DFT results

r²SCAN+rVV10 predicts that (1,3-cyclohexadiene)(p-cymene)ruthenium adsorbed on hydroxylated monoclinic ZrO2(-111), with 4.5 bridging OH per nm² (1.33 nm² cell) has a shortest distance from the molecule's H to the surface's Zr of 2.67 Å and a net molecular charge in the adsorbed state (Bader partitioning) of 0.02 e.